Simulation summary

According to transition-state theory on optB88-vdW//r2SCAN+rVV10, the reaction O-[C3H9Si]* + AlMe2(OiPr) → O-AlMe(OiPr)* + [C3H9Si]Me (AlMe2(OiPr) = isopropoxodimethylaluminium) at a full inhibitor layer of (dimethylamino)trimethylsilane (bound by SiMe3(NMe2) + H* → SiC3H9* + C2H7N; 2.8 per nm²) on amorphous SiO2 with 4.1×10¹⁴ OH/cm² (in-plane cell area 1.45 nm², pressure of the gas 10 Pa) (remark: not checked against measurements; one patch of a glass that a learned potential made; the slab has a lower form; with estimated vibrations) has a log10 of the rate constant of the reaction from the adsorbed state in s⁻¹ (250 °C) of -6.1.
According to transition-state theory on optB88-vdW//r2SCAN+rVV10, the reaction [C2H3O2]* + HfCp(NMe2)3 → NMe2* + [C2H3O2]Hf(C5H5)(NMe2)2* (HfCp(NMe2)3 = (cyclopentadienyl)tris(dimethylamido)hafnium) at a full inhibitor layer of acetic acid (bound by AcOH → C2H3O2* + ½ H2; 7.6 per nm²) on bare Ru(0001) (1.57 nm² cell, gas at 10 Pa) (remark: not checked against measurements; from a constrained structure, not a true saddle; with estimated vibrations) has a log10 of the rate constant of the reaction from the adsorbed state in s⁻¹ (250 °C) of -48.9.
At the transition-state theory on optB88-vdW//r2SCAN+rVV10 level, the reaction Si-H* + SiMe3(NMe2) → Si-SiMe3* + HNMe2 (SiMe3(NMe2) = (dimethylamino)trimethylsilane) on H-covered Si0.5Ge0.5(100)-(2×1) in which both atoms of every dimer carry one H each (in-plane cell area 1.22 nm², pressure of the gas 10 Pa) (remark: r2SCAN+rVV10 missed its lab check on sticking probabilities; one random arrangement of the alloy; with estimated vibrations) shows a log10 of the rate constant of the reaction from the adsorbed state in s⁻¹ (250 °C) of -1.9.
According to transition-state theory on optB88-vdW//r2SCAN+rVV10, the reaction Ru(tmm)(CO)3 → Ru(tmm)(CO)3* (between the inhibitors; Ru(tmm)(CO)3 = tricarbonyl(trimethylenemethane)ruthenium) at a full inhibitor layer of (dimethylamino)trimethylsilane (bound by SiMe3(NMe2) → SiC5H14N* + ½ H2; 2.0 per nm²) on bare W(110) surface (in-plane cell area 1.48 nm², pressure of the gas 10 Pa) (remark: not checked against measurements; from a constrained structure, not a true saddle; the top may be a constrained point on the way into the layer; with estimated vibrations) has a log10 of the rate constant of the reaction from the adsorbed state in s⁻¹ (250 °C) of -5.0.
At the transition-state theory on rev-vdW-DF2//r2SCAN+rVV10 level, the reaction N-H* + Ta(NtBu)(NMe2)3 → N-Ta(NHtBu)(NMe2)3* (Ta(NtBu)(NMe2)3 = (tert-butylimido)tris(dimethylamido)tantalum) on amorphous Si3N4 film surface with NH2 and NH site densities of 4.3 and 4.3 nm⁻², respectively (in-plane cell area 1.16 nm², pressure of the gas 10 Pa) (remark: this method missed its lab check on sticking probabilities; crowded by its periodic images; its edge-sharing tetrahedra may be unusually reactive; one patch of a glass that a learned potential made; the slab has a lower form; with estimated vibrations) shows a log10 of the rate constant of the reaction from the adsorbed state in s⁻¹ (250 °C) of 5.6.
At the transition-state theory on optB88-vdW//r2SCAN+rVV10 level, the reaction Ru(dmbd)(CO)3 → Ru(CO)3* + dmbd* (Ru(dmbd)(CO)3 = tricarbonyl(2,3-dimethylbutadiene)ruthenium) at a full inhibitor layer of acetic acid (bound by AcOH → C2H3O2* + ½ H2; 5.6 per nm²) on pristine TiN(100) (in-plane cell area 1.78 nm², pressure of the gas 10 Pa) (remark: not checked against measurements; from a constrained structure, not a true saddle; its electronic state is in doubt; with estimated vibrations) shows a log10 of the rate constant of the reaction from the adsorbed state in s⁻¹ (250 °C) of -28.5.
At the transition-state theory on optB88-vdW//r2SCAN+rVV10 level, the reaction SiMe2(C2H4CF3)(NMe2) → SiMe2(C2H4CF3)* + NMe2* (SiMe2(C2H4CF3)(NMe2) = (dimethylamino)dimethyl(3,3,3-trifluoropropyl)silane) on bare Cu(111) surface (in-plane cell area 0.88 nm², pressure of the gas 10 Pa) (remark: r2SCAN+rVV10 missed its lab check on sticking probabilities; crowded by its periodic images; with estimated vibrations) shows a log10 of the rate constant of the reaction from the adsorbed state in s⁻¹ (250 °C) of -4.1.
According to transition-state theory on rev-vdW-DF2//r2SCAN+rVV10, the reaction HfCp2Cl2 → Hf(C5H5)2Cl* + Cl* (HfCp2Cl2 = dichlorobis(cyclopentadienyl)hafnium) on bare Pt(111) surface (in-plane cell area 1.07 nm², pressure of the gas 10 Pa) (remark: this method missed its lab check on sticking probabilities; a lower, reacted state exists; its electronic state is in doubt; the saddle covers only part of the step; the saddle may be that of another motion) has a log10 of the rate constant of the reaction from the adsorbed state in s⁻¹ (250 °C) of 10.3.